r2SCAN gives HfTaCo2SnBi in P-4m2 an average volume per atom of 18.3 Å3/atom. r2SCAN+U gives ZnMnO3 in R-3 an average volume per atom of 9.8 Å3/atom. HSEsol gives MgTe3 in P21/m an average volume per atom of 30.0 Å3/atom. rev-vdW-DF2 predicts that HfS in P63/mmc has an average volume per atom of 17.1 Å3/atom. PBEsol gives Li5Ge4 in Amm2 an average volume per atom of 15.6 Å3/atom. r2SCAN predicts that LaAlN2 in P212121 has an average volume per atom of 14.7 Å3/atom. r2SCAN+rVV10 predicts that Ba3Dy2Ag2O5Te2 in I4/mmm has an average volume per atom of 21.0 Å3/atom. r2SCAN predicts that Cr9C7N2 in Immm has an average volume per atom of 8.9 Å3/atom.